Simulation summary

| Formula | Symmetry | System | expt. | Functional | Calculated E_gap [eV] |
|---|---|---|---|---|---|
| rhombohedral MnSn(OH)6 | R-3, No. 148 | - | - | HSE | 3.33 |
| monoclinic sodium cadmium zirconium oxide (Na2CdZrO4) | P2/c, No. 13 | - | - | DD-RSH-CAM with spin-orbit coupling | 5.83 |
| YIrW3O12 | R-3 | - | - | HSE | 3.75 |
| Bi2Se3 | C2/m | - | Bi2Se3 (tetradymite, R-3m): band gap 0.27 eV (298 K) | G0W0 with spin-orbit coupling | 0.92 |
| monoclinic niobium molybdenum oxide (Nb2Mo2O11) | Cm, No. 8 | - | - | HSE | 2.94 |
| rhombohedral lithium tin bromide (LiSnBr3) | R3c, No. 161 | - | - | HSE | 3.75 |
| BaYNiO4 | P21/m | - | - | r2SCAN+U | 0.00 |
| rhombohedral HgBF4 | R-3m, No. 166 | - | - | rev-vdW-DF2 | 2.70 |
| orthorhombic rubidium barium niobium oxide (RbBaNbO4) | Pnma, No. 62 | - | - | HSE | 5.87 |
| tetragonal CaY4Co4RuC5 | P42/m, No. 84 | - | - | r²SCAN | 0.00 |
| orthorhombic Be37Si5P26 | C222, No. 21 | - | - | HSE | 1.24 |
| rhombohedral manganese iron osmium oxide (Mn2FeOsO6) | R3, No. 146 | - | - | r2SCAN+U | 0.88 |
| orthorhombic barium cobalt oxide (BaCo2O4) | Cmc21, No. 36 | - | - | HSE | 2.82 |
| Mg2O(CN2) | R-3m | - | - | r2SCAN+rVV10 | 4.18 |
| monoclinic cadmium cobalt chromium sulfide (Cd7CoCr22S40) | C2, No. 5 | - | - | r²SCAN | 0.39 |
| BaFeSn | Cmcm | - | - | r²SCAN | 0.00 |
| monoclinic Th5AsP3 | Cm, No. 8 | - | - | HSE | 0.00 |
| monoclinic bismuth cadmium bromide (BiCd3Br3) | Pm, No. 6 | - | - | HSE | 1.24 |
| monoclinic magnesium manganese nitride (MgMn2N2) | C2/m, No. 12 | - | - | r²SCAN | 0.00 |
| orthorhombic Ta2ON2 | Pmn21, No. 31 | - | - | r²SCAN | 0.00 |
| rhombohedral Hf-Ti-Cr-Mn compound HfTiCrMn3 | R-3m, No. 166 | - | - | r²SCAN | 0.00 |
| monoclinic bismuth niobium oxide (Bi3NbO5) | Pc, No. 7 | - | - | r2SCAN+rVV10 | 0.00 |
| Mg2GaSbN4 | Pmn21 | - | - | HSE | 2.64 |
| orthorhombic zinc hafnium sulfide (ZnHfS3) | Pnma, No. 62 | NM calculation | - | r2SCAN+rVV10 | 1.09 |